Calculated properties

ordered W0.5Mo0.5SeTe in P-6m2, Sb_Mo, 1-in-4 replacement; HSEsol (remark: doubtful); net μ_spin per cell: 0.500 μ_B; highest spin magnetic moment among all atomic sites: 0.149 μ_B
GaS, sheet; vdW-DF2; VBM depth below vacuum: 6.44 eV
ordered Hf0.25Ti0.75N in C2/m, (010)-oriented surface, t_film = 4.6 Å; DFT-PBEsol; surface energy: 3.12 J m-2
ordered In0.75Ga0.25Se0.75S0.25 in P3m1, Sb_S, (0001) biaxial strain ε_∥ = -3% (ordered-cell indexing), 1 of 4 sublattice sites; r2SCANh; calculated widest DOS gap near the Fermi level E_F: 1.395 eV; calculated energy of the lowest unoccupied state relative to the highest occupied state: 0.000 eV
HgZnSSe in P3m1, I substituting for Se (site 2 of 3), 1 in 9; DFT-PBEsol; lattice parameter along the a axis: 4.080 Å; lattice parameter c: 20.37 Å; average distance from the impurity site to the 4 nearest atoms: 2.827 Å; atomic volume change ΔΩ/Ω_0: 2.616 %
ordered Mg0.25Hg0.25Cd0.5Te in I-4; MACE-MPA-0 (machine-learned potential); formation enthalpy: -0.51 eV/atom
B2 CoFe, (110)-oriented surface, t_film = 5.9 Å; DFT-PBEsol; net magnetic moment μ: 2.23 μB per atom
ordered Cd0.5Hg0.5S0.5Se0.5 in P3m1; DFT (LDA) (remark: doubtful); shear modulus (VRH average): 14.74 GPa; Young's modulus (Voigt–Reuss–Hill average): 41.05 GPa; C11: 82.90 GPa; C12: 57.03 GPa; C13: 48.10 GPa; C33: 97.70 GPa